Calculated properties

BEEF-vdW run on Ag₂Hg₂Sc₂TeS₅ (space group P1) finished: calculated band gap = 0.9 eV
DFT (LDA) run on K₄NaLi₃S₂Se₂ (space group Fmm2) finished: calculated band gap = 2.7 eV
HSE06+D3 run on hafnium trisulphide (space group P2₁/m) finished: calculated band gap = 1.9 eV; vs experiment: optical gap 2.8 eV (ZrSe3 type, optical absorption)
DD-r²SCANH run on In₂Al₂P₃As (space group R3m), +3% (0001) biaxial strain finished: calculated band gap = 1.8 eV
HISS run on LaPtBiO₆ (space group P312) finished: calculated band gap = 4.0 eV
rVV10 run on manganese ditelluride (space group P3̄m1) finished: calculated band gap = 0.0 eV
DFT-HSE06 run on MgMn₃AuSn (space group R3m) (remark: not the ground state; doubtful) finished: calculated band gap = 0.0 eV
DD-r²SCANH run on Zn₃TeS₂ (space group I2₁2₁2₁) finished: calculated band gap = 2.2 eV